Calculated properties

(10-10) La3CoGa3Ge2 surface in P-62m, 12.4 Å slab
functional: DFT-r2SCAN
DOS within ~0.2 eV of EF: 0.362 states/eV per atom
spin polarization near EF: 11.75 %
maximum site-projected spin moment: 0.780 μB

NaAlPb2O6 in R3
functional: WC
remark: doubtful
directionally averaged hole effective mass (harmonic mean): 3.103 m₀

MnRuCoGa in F-43m, Sn substituting for Ga, 1 in 8
functional: DFT-r2SCAN
remark: doubtful
DOS within ~0.4 eV of EF: 0.591 states/eV per atom
spin polarization near EF: 61.74 %
total spin magnetic moment of the cell: 26.21 μB
maximum site-projected spin moment: 3.384 μB

Hf2CoGe2 in P4/mbm
functional: r2SCAN+rVV10
atomic volume: 16.1 Å3/atom

Pd7Te in Fm-3m
functional: SevenNet-l3i5 (machine-learned potential)
ΔHf: -0.15 eV atom⁻¹

CaInCl3 in Cmcm, neutral chlorine vacancy (site 2 of 2), supercell size: 30 atoms, reference: pure elements
functional: r2SCAN+rVV10
ΔEf: 4.44 eV

(11-20) BaAuO2 surface in R-3m, 10.4 Å slab
functional: DFT-r2SCAN
WF: 4.52 eV

(10-10) Ta2RuFe3 surface in P63/mmc, 12.4 Å slab
functional: DFT-PBEsol
remark: doubtful
WF: 4.40 eV

Pt6Ni5Si in C2/m
functional: DFT-PBEsol
remark: doubtful
DOS within ~0.4 eV of EF: 1.312 states/eV per atom

Mg2AgGaSe2S2 in Fmm2
functional: r2SCAN+rVV10
atomic volume: 23.4 Å3/atom

Sr2IrZn in R3m, (11-20) surface, 19.5 Å film
functional: vdW-DF
DOS within ~0.2 eV of EF: 0.622 states/eV per atom

TaS2, sheet
functional: DFT-PBEsol
WF: 5.15 eV

Cd3Zn2Se3Te2 in Cm
functional: DFT-HSE06
mean interatomic distance between tellurium and its 4 nearest neighbouring atoms: 2.732 angstrom

Ni3Cu7 in C2/m
functional: DFT-r2SCAN
DOS within ~0.2 eV of EF: 0.581 states/eV per atom

CrPt12Pd3 in P4/mmm, iron-on-platinum substitution (site 2 of 5), 8.33% Fe doping
functional: DFT (LDA)
DOS within ~0.4 eV of EF: 1.215 states/eV per atom
spin polarization near EF: 10.04 %
total spin magnetic moment of the cell: 7.285 μB
maximum site-projected spin moment: 3.273 μB

chalcopyrite AgAlSe2 in I-42d, vanadium-on-silver substitution, 25% V doping
functional: PBEsol+U
total spin magnetic moment of the cell: 3.958 μB
maximum site-projected spin moment: 3.098 μB